## amorphous InGaZnO4, O atom (neighbours Ga at 1.85 Å (which has 4 O), Zn at 2.05 Å (4 O), Zn at 2.13 Å (5 O), In at 2.15 Å (5 O); 3.01 Å from the defect) at an O vacancy (charge 0; the missing O was bonded to 1 In, 1 Ga and 1 Zn; nearest metals Ga at 1.8 Å, In at 2.1 Å, Zn at 2.4 Å, Ga at 2.8 Å and Ga at 3.2 Å)
r2SCAN meta-GGA results
remark: such values missed their lab check; a learned potential made the glass; it may ionize in a larger cell
quadrupole coupling C_Q of ¹⁷O: -2.97 MHz
field-gradient asymmetry η: 0.27